Simulation summary

HSE06 run on NaRbSeO4 [No. 82] finished: calculated bandgap energy = 5.78 eV
r²SCAN+D3(BJ) run on Sc3VO4Br4 [No. 42], P = 6 GPa finished: calculated bandgap energy = 1.10 eV
PBEsol run on BeCd2Se3 [No. 156] finished: calculated bandgap energy = 0.86 eV
PBEsol run on LuCoPO [P4/nmm], +1.5% biaxial strain in the (001) plane, other dimensions held finished: calculated bandgap energy = 0.00 eV
r2SCAN run on HfRhPtZn [No. 119] finished: calculated bandgap energy = 0.00 eV
r2SCAN run on Ga3P2As [No. 44] finished: calculated bandgap energy = 1.73 eV
PBEsol run on KSePS [No. 9] finished: calculated bandgap energy = 1.60 eV
HSE06 run on CoNiW2As4 [P-3m1] finished: calculated bandgap energy = 0.00 eV